Computed values

Within r²SCAN, Li interstitial at the In core of the perfect 60° dislocation in InP [F-43m] (Burgers vector 1/2⟨110⟩, line along ⟨110⟩, glide plane (111), core structure: glide set, with a 5/7 ring and a single period, one defect per 16.7 Å of line) is found to have a nearest-neighbor distance of Li at the dislocation core, charge state +1 of 2.50 Å, a Löwdin Q(Li), core site, charge state +1 of 0.75 e, a core-centre distance of the minimum-energy site, charge +1 of 6.7 Å and an excess Voronoi volume, in the undecorated dislocation core, of the lowest-energy site for defect charge +1 of -3.8 %.
Within PBEsol on HSE06 geometries, a Si vacancy (charge +1; spin moment 1 μB; 1.4 Å into the 4H-SiC from the interface at the C face (000-1) of 4H-SiC; nearest its centre are C at 0.5 Å, C at 1.6 Å and C at 1.7 Å) in a stack of SiO2/4H-SiC (polar faces) (remark: atoms' shifts narrowly missed their lab check; one small model of the interface; atoms move off their sites) is found to have a defect-induced ΔEB(Si 2p) (initial state, one atom 2.9 Å from the defect center, higher of 2 distinct values there) of 0.59 eV, an initial-state contribution to the defect-induced Si 2p binding-energy shift ΔEB of an individual atom 3.0 Å from the defect center (algebraically 3rd highest of 3 distinct shifts at that distance) of 0.32 eV, a mean defect-induced initial-state ΔEB(Si 2p) over 2 atoms 3.0 Å from the defect's centre (2nd highest of 3 groups there) of 0.47 eV, a defect-induced ΔEB(Si 2p) (initial state, one atom 3.0 Å from the defect center, highest of 3 distinct values there) of 0.55 eV, a defect-induced initial-state ΔEB(O 1s) for one atom at a distance of 3.0 Å from the defect center of 0.64 eV and an initial-state ΔBE(Si 2p) due to the defect (single atom, lower ΔBE of 2 site types 3.1 Å from defect center) of 0.29 eV.
Scandium substituting for hafnium complexed with the hydrogen interstitial in ordered Hf0.5Zr0.5O2 [Pc] (polar orthorhombic phase, Hf and Zr in alternate (001) planes, charge +1, spin 1/2, about C1 symmetry, nucleus: O with 2 Hf at 2.02 to 2.23 Å and 1 Zr at 2.17 Å, 2.57 Å from the atom with the most spin) was studied in r2SCAN on HSE06 geometries (remark: in a test radical the isotropic part was over 25% off the all-electron value), where its isotropic ¹⁷O hyperfine constant A_iso equals -21.0 MHz and its electron–nuclear dipolar coupling constant T for ¹⁷O (A∥ = A_iso + 2T) equals -19.7 MHz.
The band of the antisymmetric deformation of CH3 bonded to C (4 modes per cell) at the reacting site after the step O-H* + AlEt3 → O-AlEt2* + C2H6 on hydroxylated monoclinic HfO2(-111) with terminal and bridging OH densities of 2.3 and 2.3 nm⁻² respectively (slab model with a cell area of 1.3 nm²) was studied in r2SCAN+rVV10 (remark: such values missed their lab check in r2SCAN+rVV10; the product may have lower forms), where its intensity-weighted average harmonic wavenumber equals 1483 cm-1 and its harmonic band position after H → D exchange equals 1070 cm-1.
Within r²SCAN, Cl on O's site next to Li on Ga's site in beta-Ga2O3 [C2/m] (charge -1, on the Ga site with 4 O at 1.84 to 1.87 Å and the O site with 3 Ga at 1.84 to 1.94 Å) (remark: such values missed their lab check) is found to have an O 1s BE(defective) − BE(pristine), initial state only, 2-atom mean for the lower-valued of 2 kinds of site at 2.2 Å from the defect centre of -1.77 eV, an initial-state chemical shift of the oxygen 1s binding energy, referenced to the perfect lattice, for the atom with the higher value of 2 distinct kinds lying 2.2 Å from the centre of the defect of -1.37 eV, an initial-state EB(defective) − EB(pristine) for O 1s, averaged over 2 atoms 3.1 Å from the defect center of -0.41 eV, an initial-state chemical shift of the oxygen 1s binding energy, referenced to the perfect host, for the atom with the 3rd highest value among 3 distinct kinds located 3.9 Å from the centre of the defect of -0.45 eV, an initial-state O 1s core-level binding-energy shift relative to the perfect crystal, averaged over 2 atoms 3.9 Å from the defect center (2nd highest value among 3 site types at that distance) of -0.34 eV and an initial-state O 1s ΔBE referenced to the defect-free host (1 atom, distance to defect center 3.9 Å, algebraic maximum over 3 nonequivalent sites at that distance) of 0.01 eV.
The reaction O-BF2* + H2O → O-BF(OH)* + HF (co-reactant's ligand exchange; following O-H* + BF3 → O-BF2* + HF; the grafted B is bonded to one O of the surface) on α-cristobalite SiO2(101) with a single-silanol surface concentration of 4.9 × 10¹⁴ cm⁻² (computational cell spanning 1.63 nm^2) was studied in HSE06-D3(BJ)//r2SCAN+rVV10 (remark: r2SCAN+rVV10 missed its lab check on barriers), where its activation energy from the adsorbed state equals 0.81 eV, its TS energy relative to isolated reactants equals -0.10 eV, its Ea,rev (from adsorbed products) equals 0.36 eV and its effective barrier with desorption included (largest climb from any state to a later one along the reaction path) equals 0.94 eV.
Within PBEsol on HSE06 geometries, lithium substituting for gallium complexed with sulfur substituting for nitrogen in wurtzite GaN (+1 charge state, spin-1, near-Cs symmetry) is found to have a total gallium spin population of 0.02 electrons, a total lithium spin population of 0.04 electrons, a total nitrogen spin population of 1.86 electrons and a total sulfur spin population of 0.09 electrons.
In_Al at the 180° (21-30) domain wall in wurtzite AlN (stepped IDB* (a kink each 2½ cells), propagating through movement of those kinks, net defect charge 0, one defect in each 123 Å² of wall) was studied in HSE06 on r2SCAN+rVV10 geometries (remark: not checked against measurements), where its domain-wall step barrier through the defect, easier direction equals 1.373 eV, its barrier to the wall stepping through the defect in the less favourable direction equals 1.383 eV, its overall energy barrier for the domain wall to pass the defect, easier direction equals 1.668 eV, its overall DW propagation barrier across the defect site (harder direction) equals 1.680 eV and its clean-wall barrier for an equal wall area equals 1.497 eV.
Ta on Al's site in wurtzite AlN [P63mc] (charge +1, spin 1/2, about Cs symmetry, nucleus: Al with 4 N at 1.87 to 1.91 Å, 3.03 Å from the atom with the most spin) was studied in PBEsol on HSE06 geometries (remark: the isotropic part lacks core polarization), where its ²⁷Al isotropic hyperfine coupling constant equals 46.1 MHz and its ²⁷Al anisotropic hyperfine constant b (A∥ = a + 2b) equals 1.01 MHz.
Within RPBE//r2SCAN+rVV10, the reaction Br(g) → Br(surface) on Br/CoSi2(111) (Si-Co-Si trilayer termination) at 12.8 Br nm⁻², from the clean surface (in-plane supercell area: 1.10 nm2) (remark: not checked against measurements; a rebuilt layer, which a real surface needn't reach) is found to have an average reaction energy from zero to this coverage of -2.04 eV.
Within transition-state theory with Eckart tunneling on r2SCAN-D4//ωB97X-D3(BJ), the gas-phase ligand exchange Ni(acac)2 + SiH(CH3)3 → NiH(acac) + Si(CH3)3(OC(CH3)(CHC(CH3)(O))) (acac: acetylacetonate) (remark: not checked against measurements; a ground state's spin is unsure) is found to have a log₁₀[k∞(100 °C)/(cm³ molec⁻¹ s⁻¹)] of -26.5, a log₁₀[k∞(200 °C)/(cm³ molec⁻¹ s⁻¹)] of -24.3, a log₁₀[k∞(300 °C)/(cm³ molec⁻¹ s⁻¹)] of -22.8 and a log₁₀[k∞(400 °C)/(cm³ molec⁻¹ s⁻¹)] of -21.8.
Within r²SCAN, Ta on Ru's site in RuSi [Pm-3m] (remark: not checked against measurements) is found to have a heat of solution of tantalum (references: bulk Ta and bulk Ru) of 1.97 eV.
Within B3LYP-D4/C-PCM, the second intermediate in the aqueous cleavage of the Ge-Si bond of Ge(SiH3)(OH)F-SiH3 (a cluster model of SiGe) by F⁻ (3 further explicit waters, etchant at 1 mol/L, associative path; at this point: with the bond broken and a new group on the center) is found to have a r(Ge–Si_leaving) of 4.438 Å.
Within r2SCAN+rVV10, the etch step (*N)2SiF2 + HCl(g) → (*N)SiClF2 + *NH (HCl breaking the Si-N back bond; once the site has reacted with 1 HF) on NH2/NH-terminated β-Si3N4(10-10) (4.5 NH2/nm², 4.5 NH/nm²) (lateral cell size: 1.32 nm²) (remark: a proton is already shared or passed in the adsorbed state; the saddle covers only a later part of the step) is found to have a ZPE correction to the activation energy from the adsorbed state of -0.03 eV.
Within ωB97M-V//ωB97X-D3(BJ), the gas-phase dissociation MnCp(CO)2(OH2)⁺ → MnCp(CO)2⁺ + H2O (remark: not checked against measurements; the double hybrid and the other functionals disagree; a ground state's spin is unsure) is found to have a ΔE of dissociation at 0 K of 0.98 eV.
An ordered monolayer of the silanetriol C10H7F17O3Si (O-H* + R-Si(OH)3 → O-Si(OH)2R* + H2O, R = 1H,1H,2H,2H-perfluorodecyl) on hydroxyl-covered m-ZrO2(-111) bearing 4.5 bridging OH/nm² (molecules packed at 2.25 per nm², 1 to a cell) was studied in rev-vdW-DF2 (remark: this kind of calculation missed its lab check; the silanes aren't cross-linked; protons moved, so the layer isn't quite the equation's product; includes a rearrangement of the surface), where its SAM thickness (uncoated surface's top atom to molecules' top atom, H atoms excluded) equals 10.1 Å.
the aqueous cleavage of the Si-O bond of Si(C(CH3)3)(CH3)2-OSiH3 (a cluster model of a silylated oxide or low-k film) by acid hydrolysis with H3O⁺ (explicit solvation by 3 extra waters, 1 molar etchant, direct channel, not via an adduct) was studied in ωB97M-V/SMD//B3LYP-D4 (remark: this method missed its lab check; probably too high, as the hydronium must stay beside the bond), where its ΔG(separated reactants → reactant complex) at 25 °C equals 35.6 kJ mol⁻¹, its Gibbs energy of the transition state relative to the separated reactants (Si-O forming, Si-O breaking and H transfer, 25 °C) equals 109.0 kJ mol⁻¹ and its Gibbs free energy of the product complex relative to the separated reactants at 25 °C equals 50.8 kJ mol⁻¹.
Within r²SCAN, an O atom (bonded to 4 In; 3.61 Å from the defect) at an O vacancy with one H 4.3 Å away (charge -1; as H on metal; the missing O was bonded to 1 In and 2 Ga; the metals nearest to the vacant site are Ga at 1.6 Å, Ga at 1.7 Å, In at 1.8 Å, Ga at 2.7 Å and Ga at 4.2 Å) in amorphous ternary oxide containing indium and gallium in a mole ratio of 1 to 1 (remark: not checked against measurements; a learned potential made the glass; metals trap two of the electrons, and in HSE06 such forms are almost never as stable as charge +1; without the cell's charged background, about 0.2 eV higher per unit of positive charge; with the core hole its sign may differ) is found to have a ΔEB(O 1s, initial state) with respect to the pristine-film O average of 0.04 eV and an initial-state chemical shift of the O 1s XPS binding energy from the same atom's defect-free value of -0.10 eV.
Fluorine substituting for oxygen complexed with nitrogen substituting for oxygen in θ-Al2O3 [C2/m] (charge +1, spin 1/2, on the O site with 3 Al at a mean 1.83 Å and the O site with 3 Al at a mean 1.79 Å, about C1 symmetry, nucleus: O with 3 Al at 1.76 to 1.90 Å, 2.62 Å from the atom with the most spin) was studied in DD-PBE0 on HSE06 geometries, where its isotropic ¹⁷O hyperfine constant A_iso equals -22.8 MHz, its electron–nuclear dipolar coupling constant T for ¹⁷O (A∥ = A_iso + 2T) equals -9.05 MHz, its ¹⁷O NQCC equals 3.10 MHz and its net unpaired spin inside the atomic Voronoi polyhedron equals 0.051 electrons.
Within r²SCAN, Mo5Si3 [I4/mcm] (W5Si3-type, uniaxial tension along [001], other stress components relaxed) (remark: past the first instability in r2SCAN) is found to have a volume strain εV in tension at ε = 10% of 5.4 %, a volume strain εV in tension at ε = 12.5% of 6.7 %, a volume strain εV in tension at ε = 15% of 7.9 %, a volume strain εV in tension at ε = 17.5% of 9.2 %, a volume strain εV in tension at ε = 20% of 10.6 % and a volume strain εV in tension at ε = 22.5% of 12.0 %.
the ligand exchange [Sn(OH)6]²⁻ + C6H8O7 → [Sn(C6H5O7)(OH)3]²⁻ + 3 H2O in water (ligand, in any protonation state: citrate) was studied in ωB97M-V/SMD//B3LYP-D4 with 12 explicit outer waters (remark: not checked against measurements, and ωB97M-V/SMD's mean absolute error on binding constants is 2.5 log units), where its log K value for the reaction at 25 °C equals 16.2 and its standard Gibbs free energy of reaction at 25 °C equals -92.7 kJ mol⁻¹.
Ru(dmpd)2 adsorbed on Ru(10-15) precovered with 11.8 H per nm² (1.69 nm² cell, dmpd: 2,4-dimethylpentadienyl) was studied in rev-vdW-DF2 (remark: an adsorbed state may be short-lived), where its adsorbate net charge from Bader charge analysis equals -0.48 e, its change in work function due to adsorption equals -1.43 eV and its highest unscaled harmonic adsorbate frequency ω_max equals 3068 cm-1.
H2O2 on Ir(111) with 1.9 preadsorbed MeCp ligands per nm² (periodic surface cell of 1.61 square nanometres) was studied in r2SCAN+rVV10//rev-vdW-DF2 (remark: the same calculation in rev-vdW-DF2 missed its lab check on clean surfaces; the clean surface's cell may differ in width), where its ΔE_ads relative to the clean surface (positive = weaker adsorption) equals 0.00 eV.
Ni(CO)3 + HF → NiHF(CO)3 (gas phase, oxidative addition) was studied in ωB97M-V//ωB97X-D3(BJ) (remark: this method missed its lab check on transition metals' reaction enthalpies; the path may end in a higher isomer of the product), where its 298 K reaction enthalpy equals 82.6 kJ mol⁻¹, its ΔrG(100 °C, 1 bar) equals 130.6 kJ mol⁻¹, its ΔrG(200 °C, 1 bar) equals 143.9 kJ mol⁻¹, its ΔrG(300 °C, 1 bar) equals 157.2 kJ mol⁻¹ and its ΔrG(400 °C, 1 bar) equals 170.4 kJ mol⁻¹.
Within r2SCAN+rVV10, MoCl5 adsorbate on the clean (110) surface of tantalum (0.81 intact molecules per nm²) (remark: this method missed its lab check; at best metastable, as a reacted form is lower in r2SCAN+rVV10) is found to have an adsorption energy (negative if bound) of -8.87 eV.
Within ωB97X-D3(BJ), gaseous Nb(SiMe3)Cl4 (name: tetrachloro(trimethylsilyl)niobium) is found to have a ZPVE of 3.222 eV.
the cleavage of the Si–N bond of the silicon nitride cluster model SiF3-NHSiH3 by HF in aqueous solution (with 4 extra explicit water molecules and 1 M etchant, via an associative route other than the lowest route identified) was studied in ωB97M-V/C-PCM//B3LYP-D4 (remark: this method missed its lab check; ωB97M-V's Si-N barriers are far below those from measured etch rates), where its Δ‡G at 25 °C (greatest increase from the reactants or any preceding local minimum) equals 55.0 kJ mol⁻¹.
Within LAK on r2SCAN geometries, an In atom (bonded to 6 O; 3.97 Å from the defect) at interstitial H (charge -1; as H on metal; nearest metals Zn at 1.7 Å, Zn at 1.9 Å, In at 2.3 Å, Zn at 2.5 Å and Zn at 3.1 Å) in amorphous In-Ga-Zn oxide (In:Ga:Zn = 5:1:6) (remark: such values missed their lab check, which had only other elements; a learned potential made the glass; usually not the lowest form at this charge; includes a lasting rearrangement of the glass) is found to have a C_Q(¹¹⁵In) of 151 MHz.
Within HSE06, rhodium substituting for zinc in wurtzite ZnO [P6_3mc] (charge 0, spin 3/2, about C3v symmetry, nucleus: Zn with 4 O at 1.96 to 1.98 Å, 3.24 Å from the atom with the most spin, mean of 3 alike) is found to have a CQ(⁶⁷Zn) of 3.16 MHz, an EFG asymmetry (Vxx − Vyy)/Vzz of 0.36, a net unpaired spin inside the atomic Voronoi polyhedron of 0.002 electrons, a site-projected net spin of s character (PAW sphere) of -0.001 electrons and an integrated d spin density inside the atomic PAW sphere of 0.002 electrons.
gaseous IrCp(NMe3) (name: (cyclopentadienyl)(trimethylamine)iridium) was studied in binary-encounter-Bethe (BEB) theory on G0W0 levels//ωB97X-D3(BJ) (remark: not checked against measurements), where its total electron-impact ionization cross section Q_ion(50 eV) equals 34.5 Å², its total electron-impact ionization cross section Q_ion(70 eV) equals 35.5 Å², its total electron-impact ionization cross section Q_ion(100 eV) equals 33.9 Å², its total electron-impact ionization cross section Q_ion(200 eV) equals 26.4 Å², its total electron-impact ionization cross section Q_ion(500 eV) equals 15.3 Å² and its total electron-impact ionization cross section Q_ion(1000 eV) equals 9.21 Å².
An O atom (bonded to 3 Ga at 1.84 to 1.95 Å) in amorphous ternary oxide containing gallium and zinc in a mole ratio of 5 to 1 (pristine, quenched model 5) was studied in HSE06 on r2SCAN geometries (remark: such values missed their lab check; a learned potential made the glass), where its ¹⁷O C_Q equals 6.24 MHz.
A Ga atom (neighbours O at 1.84, 1.85 and 1.87 Å; nearest metal In at 2.89 Å; 1.88 Å from the defect) with the most spin in its sphere at an O vacancy with one H 3.4 Å away (charge 0; as H on metal; the missing O was bonded to 2 In and 2 Ga; the metals nearest to the vacant site are Ga at 1.9 Å, In at 2.0 Å, Zn at 2.2 Å, Ga at 2.9 Å and Zn at 3.7 Å) in non-crystalline In–Ga–Zn oxide with [In]:[Ga]:[Zn] = 3:2:1 was studied in LAK on r2SCAN geometries (remark: a learned potential made the glass; this form is never the stable one in HSE06), where its spin-up minus spin-down s-electron count in the atomic PAW sphere equals 0.073 electrons, its p spin population ρp inside the atom's PAW sphere equals 0.077 electrons and its on-site d spin population (PAW sphere) equals 0.012 electrons.